Calculated properties

CrMn3O6 (space group Ia-3)
functional: DFT-HSE06
theoretical min. direct gap: 2.88 eV
density ρ: 5.06 g/cm^3

BaSO4 (space group I41/amd)
functional: DFT-HSE06
theoretical min. direct gap: 7.70 eV
density ρ: 4.44 g/cm^3
signed distance to the hull of all other phases (positive above): 40 meV/atom
experiment: BaSO4 (orthorhombic, Pnma): density 4.5 g/cm³ (298 K)

RhBa2H5 (space group I4mm)
functional: DFT-HSE06
theoretical min. direct gap: 0.93 eV

AcBC2N2 (space group P21/m)
functional: DFT-r2SCAN
theoretical min. direct gap: 0.71 eV